First-principles data

rev-vdW-DF2 predicts that substitutional Ru at the Co site 4.1 Å below the Al/Co-terminated CoAl(110) surface has a height of the ruthenium atom over the uppermost atoms of the pristine surface of -4.12 Å, an off-site relaxation distance of ruthenium of 0.02 Å, a distance between Ru and the closest Al atom of 2.49 Å, a distance between Ru and the closest Co atom of 2.86 Å, a partial charge on Ru from Bader analysis of -2.69 e and a largest atomic displacement in the host lattice of 0.06 Å.